First-principles data

- AmTaO2N (space group Ama2): DFT-r2SCAN Am-projected spin moment magnitude from a calculation with spin-orbit coupling 5.85 μB
- Ag8PdCa3 (space group R3m, #160): DFT-r2SCAN electron occupation of the 4d subshell per palladium atom 9.7, palladium 4d band centre (filled states only, Fermi level at zero) -1.95 eV, electron occupation of the 4d subshell per silver atom 9.9, silver 4d band centre (filled states only, Fermi level at zero) -5.05 eV